PBEsol predicts that AlCuNiCo (P4mm) (remark: doubtful) has an average band velocity magnitude at E_F of 2.430 10⁵ m/s.
PBEsol+SOC gives a sheet of GaAlO3 (remark: doubtful) a valence band maximum below the vacuum level of 8.50 eV.
r2SCAN+rVV10 gives Bi6Se2Te7 (C2/m) an electron effective mass of 0.13 m_e.
PBE+D3(BJ) gives Sn4S5Se3 (P3m1) ((0001) plane strained biaxially by -1.5%) a lattice constant a of 3.669 angstrom, a unit-cell edge length c of 23.88 angstrom, a mass per unit volume of 5.202 g/cc, a mean nearest-neighbour distance of 2.616 angstrom, a shortest center-to-vertex distance in the Sn coordination polyhedron of 2.580 angstrom and a distance from tin to the furthest atom in its first coordination sphere of 2.683 angstrom.